DFT results

Q: What does HSE give for orthorhombic MgCoRhS4 (Imma)?
A: The theoretical band gap is 2.0 eV.

Q: What does HSE give for Y2Ti2O7 (P21)?
A: The theoretical band gap is 4.7 eV.

Q: What does DD-r2SCANH with spin-orbit coupling give for tetragonal Mg30CdZnO32 (P4/mmm)?
A: The theoretical band gap is 7.7 eV.

Q: What does r²SCAN give for hexagonal RuOsB2 (P-6m2)?
A: The theoretical band gap is 0.0 eV.